{"formula": "gaseous TiCl4(SMe2)", "case": "name: tetrachloro(dimethyl sulfide)titanium", "xc": "ωB97M-V//ωB97X-D3(BJ)", "cation ΔE_relax (neutral geometry → loosely bound fragments) [eV]": -1.01, "energy change on structural relaxation of the anion after vertical electron attachment [eV]": -0.52}
{"formula": "formation of Ru(CH3C(CH2)CH3)F4* and H* from Ru(CH3CH(CH2)CH3)F4* on the Al-terminated (100) facet of RuAl", "xc": "rev-vdW-DF2", "remark": "this method puts whole depositions too far uphill", "reaction energy for separately adsorbed reactants and products [eV]": -0.27}
{"formula": "wurtzite GaN", "sg": "P63mc", "case": "Ga on N's site, charge -1, spin 1/2, about Cs symmetry, nucleus: Ga with 4 N at 1.92 to 1.96 Å, 4.99 Å from the atom with the most spin, mean of 2 alike", "xc": "HSE", "remark": "the isotropic part lacks core polarization", "⁶⁹Ga isotropic hyperfine coupling [MHz]": 35.5, "anisotropic part (A∥ − a_iso)/2 of the ⁶⁹Ga hyperfine interaction [MHz]": 2.82}
{"formula": "amorphous In-Ga-Zn oxide (In:Ga:Zn = 4:2:3)", "case": "O atom (of a hydroxyl; neighbours In at 2.20 Å (which has 5 O), In at 2.25 Å (5 O); H at 0.972 Å; 0.97 Å from the defect) at an O vacancy holding two H (charge +2; as one H on metal and a hydroxyl; the missing O was bonded to 4 In; nearest metals In at 2.1 Å, In at 2.3 Å, In at 2.6 Å, In at 2.6 Å and In at 3.3 Å)", "xc": "r²SCAN", "remark": "not checked against measurements; a learned potential made the glass; without the cell's charged background, about 0.2 eV higher per unit of positive charge; with the core hole its sign may differ", "O 1s binding energy shift without final-state effects, relative to the O average in the defect-free film [eV]": 1.20, "ΔEB(O 1s, initial state) with respect to the same site in the defect-free cell [eV]": 1.87}
{"formula": "antipolar orthorhombic (Pbca) HfO2 with Ce on 12.5% of the cation sites, with the dopants filling adjacent cation planes in turn, normal to the polar phase's a axis", "case": "no external stress, supercell composition Hf28Ce4O64", "xc": "r2SCAN+rVV10", "remark": "not checked against measurements", "energy relative to the polar orthorhombic Pca2_1 phase [meV per formula unit]": -14.3}
{"formula": "aqueous oxidation of the Si-Si bond of SiH-Si under the dimer of a nine-atom cage cut from Si(100) and capped with H (a cluster model of silicon) by H2O2", "case": "stepwise oxidation mechanism, 3 additional explicit waters, etchant concentration 1 mol/L", "xc": "PBE0-D3(BJ)/SMD//B3LYP-D4", "remark": "this method missed its lab check; the change with temperature is unreliable", "log10 of the Eyring rate constant per bond (s⁻¹) at 80 °C and 1 M etchant": -5.6}
{"formula": "Ti(CH3)Cl3* → Ti(CH3)Cl2* + Cl* on C49 TiSi2(021) (Si-terminated, a < c < b setting)", "xc": "RPBE//rev-vdW-DF2", "remark": "DFT didn't follow the whole path; the reactant is unbound in this method, so this means little", "activation energy from the adsorbed reactant [eV]": 0.36}
{"formula": "amorphous SiO2 film surface with an areal OH density of 4.1/nm²", "case": "reaction Ru(PhEt)(Et-chd) → Ru(PhEt)* + Et-chd (Ru(PhEt)(Et-chd) = (1-ethyl-1,4-cyclohexadiene)(ethylbenzene)ruthenium) at a full inhibitor layer of trimethoxy(propyl)silane (bound by Si(nPr)(OMe)3 + H* → SiC5H13O2* + CH4O; 2.8 per nm²), at a gas pressure of 10 Pa, in a 1.45 nm² simulation cell", "xc": "transition-state theory on r2SCAN+rVV10", "remark": "not checked against measurements; crowded by its periodic images; from a constrained structure, not a true saddle; one patch of a glass that a learned potential made; the slab has a lower form; with estimated vibrations", "log10 of the pre-exponential factor for the reaction from the adsorbed state in s⁻¹ at 250 °C": 13.1, "base-10 logarithm of the unimolecular rate constant from the adsorbed state in s⁻¹ at 250 °C": -43.7}